According to RPBE//r2SCAN+rVV10, the etch step (*O)Si(OH)3 + H2O(g) + H2O(g) → *OH + H2O(g) + Si(OH)4(g) (H2O breaking the last Si-O back bond, with a second H2O as the proton's relay; once the site has reacted with 2 H2O) on α-cristobalite SiO$_2$(101) with 4.9 Q3 silanols per nm² (1.63 nm² cell) (remark: not checked against measurements) has a co-adsorption energy of both molecules before reaction (negative if bound) of -0.74 eV, a reaction energy (from the separated reactants to the separated products) of -0.09 eV, a reaction energy (from the separated reactants to the separated products, at the best site found) of -0.14 eV, a reaction energy (from the separated reactants to the adsorbed products, before desorption) of -0.78 eV and a desorption energy of both gaseous products of 0.69 eV.